First-principles data

[DFT (r2SCAN)] LiPd [#187]: dω_max/dP = 10.7 cm-1/GPa, Gruneisen parameter of the highest phonon mode = 2.29, minimum mode Grüneisen parameter for frequencies at or above 50 cm-1 = 1.67, bulk modulus B = 85 GPa
[DFT (r2SCAN)] weberite-type Na2Te2O7: dω_max/dP = 9.6 cm-1/GPa, Gruneisen parameter of the highest phonon mode = 1.26, minimum mode Grüneisen parameter for frequencies at or above 50 cm-1 = -1.3, bulk modulus B = 111 GPa